Calculated properties

| formula | case | theory | remark | result |
|---|---|---|---|---|
| the gas-phase dissociative electron attachment e⁻ + WO(OH) → WO + OH⁻ | - | PBE0-D3(BJ)//ωB97X-D3(BJ) | not checked against measurements; a ground state's spin is unsure | thermochemical reaction threshold ΔE(0 K) 3.41 eV |
| [Zr(OH)4(H2O)2](aq) + NCS⁻(aq) + H⁺(aq) ⇌ [Zr(NCS)(OH)3(H2O)2](aq) + H2O | ligand, in any protonation state: thiocyanate | r2SCAN-D4/SMD//B3LYP-D4 with no outer waters and a literature proton hydration energy | not checked against measurements, and ωB97M-V/SMD's mean absolute error on binding constants is 8.1 log units | decadic logarithm of K_eq at 25 °C 10.5 |
| methylated amorphous SiO2 as a model for SiOCH, with 2.8 Si–CH3 nm⁻² and 1.4 OH nm⁻² | reaction O-H* + SiMe3(NHSiMe3) → O-SiMe3* + SiMe3(NH2) (SiMe3(NHSiMe3) = hexamethyldisilazane), in-plane cell area 1.45 nm² | r2SCAN+rVV10 | not checked against measurements; one patch of a glass that a learned potential made; the slab may have a lower form | reaction energy before product desorption, relative to the separated reactants -1.26 eV; reaction energy including product desorption, relative to the separated reactants -0.82 eV; E_des of the gaseous product 0.44 eV |
| HCOOH* dissociation to CHOH* + O* at the (111) surface of copper | - | harmonic transition-state theory on RPBE//rev-vdW-DF2 | - | log₁₀(k_−1/s⁻¹), reverse step, per site with θ = 1 for each reacting adsorbate, T = 300 °C 10.1; log10 of the reactive sticking coefficient at 300 °C -24.8 |
| EtOH adsorbed on Mo(110), with half a layer of O in threefold hollows (2×1) | molecular adsorption, coverage 0.89 nm⁻² | r2SCAN+rVV10 | not checked against measurements | E_slab+ads − E_slab − E_ads,free -1.12 eV |
| planar-constrained hexagonal h-Ga0.75Sc0.25N with 2.08% of the cations replaced by Y | zero stress, one Ga35Sc12YN48 special quasirandom structure (SQS) | r2SCAN+rVV10 | - | effective coordination number of nitrogen 4.1; average bond length l_av of N 2.023 Å |
| a-In–Ga–Zn–O with cation ratio In:Ga:Zn = 3:1:2 | O atom (neighbours Zn at 1.97 Å (which has 4 O), Zn at 2.02 Å (5 O), In at 2.13 Å (3 O), Ga at 2.13 Å (5 O); 3.03 Å from the defect) at an O vacancy (charge +1; the missing O was bonded to 1 In, 2 Ga and 1 Zn; nearest metals In at 1.8 Å, Ga at 2.1 Å, Zn at 2.1 Å, Ga at 2.2 Å and In at 3.8 Å) | LAK on r2SCAN geometries | a learned potential made the glass; it may ionize in a larger cell; this form is never the stable one in HSE06 | integrated s spin density within the atom's PAW sphere 0.005 electrons; p-electron spin moment of the atom within its PAW sphere 0.055 electrons |
| OH-covered Cu2O(100) (5.6 bridging OH per nm²), a model for native Cu oxide | dichlorobis(cyclopentadienyl)hafnium adsorbed, in-plane cell area 1.43 nm² | transition-state theory on HSE06-D3(BJ)//r2SCAN+rVV10 | not checked against measurements | Arrhenius activation energy of molecular desorption at 250 °C 1.34 eV; log10[k_des,mol (s⁻¹)] at 150 °C 2.5; log10[k_des,mol (s⁻¹)] at 250 °C 5.6; log10[k_des,mol (s⁻¹)] at 350 °C 7.6; log10[k_des,mol (s⁻¹)] at 450 °C 9.1 |
| amorphous Al2O3 bearing 7.2 OH per nm², with adsorbed MoCl5 | molecular adsorption, coverage 0.90 nm⁻² | HSE06-D3//r2SCAN+rVV10 | not checked against measurements; one small patch, and a learned potential made the glass; the surface is metastable, as it has a lower form | E_slab+ads − E_slab − E_ads,free -2.05 eV |
| RuH(PF2)2(PF3)* dissociation to Ru(PF2)2(PF3)* + H* at the (0001) surface of ruthenium | - | rev-vdW-DF2 | this method missed its lab check | activation energy (E_a) relative to the adsorbed reactant state 0.19 eV |
| ligand-exchange equilibrium [WO2(OH)2(H2O)2] + C6H6O ⇌ [WO2(C6H5O)(OH)(H2O)2] + H2O in water | ligand, in any protonation state: phenolate | ωB97M-V/C-PCM//B3LYP-D4 with no outer waters | not checked against measurements, and ωB97M-V/SMD's mean absolute error on binding constants is 8.1 log units | decadic logarithm of K_eq at 25 °C -2.3 |
| SiO2/Si0.5Ge0.5(001) strained to Si | Si dangling bond (backed by two Si and one Ge, a model of the Pb1 centre) near the interface, 1.0 Å into the Si0.5Ge0.5 from interface 1, total charge +1, reaction: Si-H + H on an anion → bare Si + H2 | DFT-r2SCAN | one path at one site in one model; a lower spin state wasn't relaxed; the same calculation in HSE06 missed its lab check | saddle-point energy referenced to the lone neutral dangling bond, a free H2 molecule and a hole at the Si0.5Ge0.5 VBM 0.93 eV |